First-principles data

α-cristobalite SiO2(101) with 4.9 F per nm², Zr atom (bonded to 4 Cl, and to F of the surface) of intact adsorbed ZrCl4, coverage 0.61 per nm²; r2SCAN+rVV10; distance from Zr to its nearest bonded Cl neighbour: 2.32 angstrom; largest bonded Zr–Cl distance: 2.36 angstrom; r(Zr_ads–F_surf): 2.58 angstrom; vertical offset Δz from the highest non-H atom of the pre-adsorption surface: 2.2 angstrom